Calculated properties

According to ωB97M-V/SMD//B3LYP-D4, the fourth transition state in the aqueous cleavage of the Si-O bond of Si(OH)3-OSi(CH3)3 (a cluster model of a silylated oxide or low-k film) by H3PO4 (3 further explicit waters, etchant at 1 mol/L, associative path; at this point: H transfer) has a Wiberg bond order between the central Si and the leaving O of 0.42, an IAO atomic charge at the Si centre of 1.89 e and a net atomic charge of the leaving O from IAO population analysis of -0.83 e.
According to ωB97M-V/SMD//B3LYP-D4, the second transition state in the aqueous cleavage of the Si-O bond of SiF3-OSiH3 (a cluster model of SiO2) by NH2OH (by its O) (3 further explicit waters, etchant at 1 mol/L, associative path; at this point: H transfer) has a Wiberg bond order between the central Si and the leaving O of 0.70, an IAO atomic charge at the Si centre of 2.02 e and a net atomic charge of the leaving O from IAO population analysis of -1.03 e.
At the ωB97M-V/SMD//B3LYP-D4 level, the second transition state in the aqueous cleavage of the Si-O bond of Si(OSiH3)2(CH3)-OSiH3 (a cluster model of a low-k organosilicate) by HF with H3O⁺ (3 further explicit waters, etchant at 1 mol/L, its parts already together, associative path; at this point: H transfer) shows a Wiberg bond order between the central Si and the leaving O of 0.44, an IAO atomic charge at the Si centre of 1.79 e and a net atomic charge of the leaving O from IAO population analysis of -0.92 e.
At the ωB97M-V/SMD//B3LYP-D4 level, transition state 2 in the H3PO4-induced rupture of the Si-O bond in Si(CH3)F2-OSiH3 (cluster representing a low-k organosilicate) in water (3 further explicit waters, etchant at 1 mol/L, associative path; at this point: H transfer) shows a Wiberg bond order between the central Si and the leaving O of 0.45, an IAO atomic charge at the Si centre of 1.88 e and a net atomic charge of the leaving O from IAO population analysis of -0.93 e.
According to ωB97M-V/SMD//B3LYP-D4, the second intermediate in the aqueous cleavage of the Si-O bond of Si(OH)3-OB(OH)2 (a cluster model of borosilicate glass) by H3PO4 with H3O⁺ (3 further explicit waters, etchant at 1 mol/L, its parts already together, associative path; at this point: adduct) has a Wiberg bond order between the central Si and the leaving O of 0.34, an IAO atomic charge at the Si centre of 1.89 e and a net atomic charge of the leaving O from IAO population analysis of -0.71 e.
At the ωB97M-V/SMD//B3LYP-D4 level, the second transition structure along the aqueous pathway for H3PO4-facilitated Si–O scission by water in SiO2 modeled as a Si(OSiH3)2(OH)-OH cluster (3 further explicit waters, etchant at 1 mol/L, associative path; at this point: Si-O breaks and 2 H transfers) shows a Wiberg bond order between the central Si and the leaving O of 0.48, an IAO atomic charge at the Si centre of 1.89 e and a net atomic charge of the leaving O from IAO population analysis of -0.77 e.
At the ωB97M-V/SMD//B3LYP-D4 level, the second transition state of F⁻ attack on the SiO2 model cluster Si(OSiH3)(OH)2-OSiH3 in aqueous solution (Si–O cleavage pathway) (2 further explicit waters, etchant at 1 mol/L, associative path; at this point: Si-O breaks) shows a Wiberg bond order between the central Si and the leaving O of 0.19, an IAO atomic charge at the Si centre of 1.94 e and a net atomic charge of the leaving O from IAO population analysis of -1.03 e.
At the ωB97M-V/SMD//B3LYP-D4 level, the first transition state in the aqueous cleavage of the Si-O bond of Si(OH)3-OGe(OH)3 (a cluster model of SiGe's oxide) by HF with H3PO4 (3 further explicit waters, etchant at 1 mol/L, its parts already together, associative path; at this point: Si-F forms and H transfer) shows a Wiberg bond order between the central Si and the leaving O of 0.72, an IAO atomic charge at the Si centre of 1.92 e, a net atomic charge of the leaving O from IAO population analysis of -0.98 e and a WBI of the forming Si–F bond of 0.21.
According to ωB97M-V/SMD//B3LYP-D4, the third transition state in the aqueous cleavage of the Si-O bond of Si(OSiH3)2F-OSiH3 (a cluster model of SiO2) by NH2OH (by its O) (3 further explicit waters, etchant at 1 mol/L, associative path; at this point: Si-O breaks) has a Wiberg bond order between the central Si and the leaving O of 0.18, an IAO atomic charge at the Si centre of 1.95 e and a net atomic charge of the leaving O from IAO population analysis of -0.87 e.
According to ωB97M-V/SMD//B3LYP-D4, the first intermediate in the aqueous cleavage of the Si-O bond of Si(OH)2-O in the ring Si(OH)2O(SiH2O)4 (a cluster model of SiO2) by two HF (3 further explicit waters, etchant at 1 mol/L, its parts already together, associative path; at this point: adduct) has a Wiberg bond order between the central Si and the leaving O of 0.51, an IAO atomic charge at the Si centre of 1.91 e, a net atomic charge of the leaving O from IAO population analysis of -0.98 e and a Si-F WBO (newly formed bond) of 0.48.
According to ωB97M-V/SMD//B3LYP-D4, the second transition state in the aqueous cleavage of the Si-O bond of Si(CH2CH2CF3)(CH3)2-OSiH3 (a cluster model of a silylated oxide or low-k film) by HF (3 further explicit waters, etchant at 1 mol/L, associative path; at this point: Si-O breaks and 2 H transfers) has a Wiberg bond order between the central Si and the leaving O of 0.44, an IAO atomic charge at the Si centre of 1.54 e and a net atomic charge of the leaving O from IAO population analysis of -1.00 e.
According to ωB97M-V/SMD//B3LYP-D4, the second transition state in the aqueous cleavage of the Si-O bond of Si(NH2)(OH)2-OSiH3 (a cluster model of silicon oxynitride) by HF with H3PO4 (3 further explicit waters, etchant at 1 mol/L, its parts already together, associative path; at this point: Si-O breaks and 2 H transfers) has a Wiberg bond order between the central Si and the leaving O of 0.20, an IAO atomic charge at the Si centre of 1.95 e and a net atomic charge of the leaving O from IAO population analysis of -0.88 e.
According to ωB97M-V/SMD//B3LYP-D4, transition state 2 of the Si(OSiH3)(OH)2-OSiH3 + HF2⁻ reaction in aqueous solution (Si–O scission, cluster model of SiO2) (1 further explicit water, etchant at 1 mol/L, associative path; at this point: Si-O breaks and H transfer) has a Wiberg bond order between the central Si and the leaving O of 0.35, an IAO atomic charge at the Si centre of 1.92 e and a net atomic charge of the leaving O from IAO population analysis of -0.90 e.
According to ωB97M-V/SMD//B3LYP-D4, the first transition state in the aqueous cleavage of the Si-O bond of SiF3-OHf(OH)3 (a cluster model of a silicate of Hf) by water (3 further explicit waters, in pure water, associative path; at this point: Si-O forms and H transfer) has a Wiberg bond order between the central Si and the leaving O of 0.86, an IAO atomic charge at the Si centre of 2.04 e, a net atomic charge of the leaving O from IAO population analysis of -0.97 e and a WBI of the forming Si–O bond of 0.23.
At the ωB97M-V/SMD//B3LYP-D4 level, the fourth transition state in the aqueous cleavage of the Si-O bond of Si(NH2)2(OH)-OSiH3 (a cluster model of silicon oxynitride) by H3PO4 with H3O⁺ (3 further explicit waters, etchant at 1 mol/L, its parts already together, associative path; at this point: H transfer) shows a Wiberg bond order between the central Si and the leaving O of 0.75, an IAO atomic charge at the Si centre of 1.86 e and a net atomic charge of the leaving O from IAO population analysis of -1.01 e.
According to ωB97M-V/SMD//B3LYP-D4, the initial intermediate of aqueous F⁻ cleavage of the Si-O bond in SiF3-OSi(OH)3, a cluster model for SiO2 (1 further explicit water, etchant at 1 mol/L, associative path; at this point: adduct) has a Wiberg bond order between the central Si and the leaving O of 0.68, an IAO atomic charge at the Si centre of 2.06 e and a net atomic charge of the leaving O from IAO population analysis of -1.03 e.
According to ωB97M-V/SMD//B3LYP-D4, the first intermediate in the aqueous cleavage of the Si-O bond of SiF3-OAl(OH)2(H2O) (a cluster model of a silicate of Al) by OH⁻ (3 further explicit waters, etchant at 1 mol/L, associative path; at this point: adduct) has a Wiberg bond order between the central Si and the leaving O of 0.81, an IAO atomic charge at the Si centre of 2.02 e and a net atomic charge of the leaving O from IAO population analysis of -1.08 e.
According to ωB97M-V/SMD//B3LYP-D4, the third transition state in the aqueous cleavage of the Si-O bond of SiF2-O in the ring SiF2O(SiH2O)3 (a cluster model of SiO2) by H3PO4 (3 further explicit waters, etchant at 1 mol/L, associative path; at this point: Si-O breaks) has a Wiberg bond order between the central Si and the leaving O of 0.20, an IAO atomic charge at the Si centre of 2.03 e and a net atomic charge of the leaving O from IAO population analysis of -0.87 e.
According to ωB97M-V/SMD//B3LYP-D4, the third transition state in the aqueous cleavage of the Si-O bond of Si(OSiH3)F2-OSiH3 (a cluster model of SiO2) by water (2 further explicit waters, in pure water, associative path; at this point: H transfer) has a Wiberg bond order between the central Si and the leaving O of 0.46, an IAO atomic charge at the Si centre of 1.97 e and a net atomic charge of the leaving O from IAO population analysis of -0.92 e.
At the ωB97M-V/SMD//B3LYP-D4 level, the first transition state in the aqueous cleavage of the Si-O bond of Si(OH)3-OPO(OH)2 (a cluster model of phosphosilicate glass) by HF2⁻ with NH4⁺ (3 further explicit waters, etchant at 1 mol/L, its parts already together, associative path; at this point: Si-F forms and 2 H transfers) shows a Wiberg bond order between the central Si and the leaving O of 0.65, an IAO atomic charge at the Si centre of 1.92 e, a net atomic charge of the leaving O from IAO population analysis of -0.98 e and a WBI of the forming Si–F bond of 0.21.
According to ωB97M-V/SMD//B3LYP-D4, the first intermediate in the aqueous cleavage of the Si-O bond of Si(OH)F2-OH by water (helped by H3PO4) (3 further explicit waters, etchant at 1 mol/L, associative path; at this point: adduct) has a Wiberg bond order between the central Si and the leaving O of 0.71, an IAO atomic charge at the Si centre of 1.99 e and a net atomic charge of the leaving O from IAO population analysis of -0.88 e.
According to ωB97M-V/SMD//B3LYP-D4, the second transition state in the aqueous cleavage of the Si-O bond of SiF3-OAl(OH)2(H2O) (a cluster model of a silicate of Al) by HF (3 further explicit waters, etchant at 1 mol/L, associative path; at this point: H transfer) has a Wiberg bond order between the central Si and the leaving O of 0.64, an IAO atomic charge at the Si centre of 2.06 e and a net atomic charge of the leaving O from IAO population analysis of -0.95 e.
According to ωB97M-V/SMD//B3LYP-D4, the second transition state of Si-O bond breaking during aqueous etching of SiO2 with HF (modeled by the Si(OH)2F-OSi(OH)3 cluster) (4 further explicit waters, etchant at 1 mol/L, associative path; at this point: H transfer) has a Wiberg bond order between the central Si and the leaving O of 0.45, an IAO atomic charge at the Si centre of 1.97 e and a net atomic charge of the leaving O from IAO population analysis of -0.94 e.
According to ωB97M-V/SMD//B3LYP-D4, intermediate II of the aqueous-phase hydrolysis of Si–O in SiF3–OSiH3 (SiO2 cluster) (4 further explicit waters, in pure water, associative path; at this point: adduct) has a Wiberg bond order between the central Si and the leaving O of 0.66, an IAO atomic charge at the Si centre of 2.00 e and a net atomic charge of the leaving O from IAO population analysis of -1.01 e.